LiZnCl3 (space group Cmc2_1, No. 36), atomically thin sheet, 2L by rVV10 -> valence band maximum below the vacuum level 7.87 eV
HfTi2Mn8Zn (space group P3m1, No. 156) by LDA (remark: doubtful: it includes the strain energy of another functional's geometry) -> formation enthalpy -0.23 eV/atom